- solid phase of Nb₂Cl₁₀, crystalline molecular solid, P21/c symmetry, primitive-cell Z = 2: r2SCAN-D4//rev-vdW-DF2 (remark: the same calculation in rev-vdW-DF2 missed its lab check on differences between like compounds; melting and decomposition are ignored) vapour pressure at 0 °C expressed as log₁₀(p/Pa) 2.0, vapour pressure at 25 °C expressed as log₁₀(p/Pa) 3.1, vapour pressure at 50 °C expressed as log₁₀(p/Pa) 4.0, vapour pressure at 100 °C expressed as log₁₀(p/Pa) 5.4, T_sub(P_vap = 1 Torr) 275 K
- GaAs [F-43m], in compression along [111], other stresses relaxed: r2SCAN meta-GGA stored elastic energy at 12% strain in compression 155.6 meV atom⁻¹, stored elastic energy at 14% strain in compression 211.8 meV atom⁻¹, stored elastic energy at 16% strain in compression 276.1 meV atom⁻¹, stored elastic energy at 18% strain in compression 347.3 meV atom⁻¹